Calculations on PtPdZn (I4mm, tetragonal) with PET-OMat-S (machine-learned potential) yield a lowest ω_opt(Γ) (< 0 if imaginary) of 102.8 cm-1.

With GGA-PBEsol, we obtain for BaCu2GeSe4 (I222, orthorhombic) (+1.5% biaxial strain parallel to (001)) a lowest ω_opt(Γ) (< 0 if imaginary) of -37.43 cm-1.

With GGA-PBEsol, we obtain for Nb2TiSiC4 (P3m1, trigonal) a lowest ω_opt(Γ) (< 0 if imaginary) of 85.40 cm-1.

Calculations on rock-salt HfN (Fm-3m) (+5.4% shear strain between [110] and [001]) with GGA-PBEsol yield a lowest ω_opt(Γ) (< 0 if imaginary) of 497.4 cm-1, a λ_ep of 0.697 and an electron mean free path at 300 K of 6.300 nm.

Calculations on TaCu2Al3 (P4/mmm, tetragonal) with vdW-DF2 yield a lowest ω_opt(Γ) (< 0 if imaginary) of 70.09 cm-1.

Calculations on ordered Cd0.75Zn0.25Se (P-43m, cubic) with GGA-PBEsol yield a lowest ω_opt(Γ) (< 0 if imaginary) of 40.85 cm-1, a lattice thermal conductivity (κ_xx + κ_yy + κ_zz)/3 at 300 K of 6.075 W/(m K) and an average κ_L at 300 K (isotopically pure) of 6.206 W/(m K).

Calculations on SrMg2H6 (P4/mmm, tetragonal) (under an applied pressure of 8 GPa) with HSE06 hybrid DFT yield a lowest ω_opt(Γ) (< 0 if imaginary) of 135.0 cm-1.

Calculations on Y3Ag3ZrTe8 (R-3m, rhombohedral) with GGA-PBEsol yield a lowest ω_opt(Γ) (< 0 if imaginary) of -45.27 cm-1.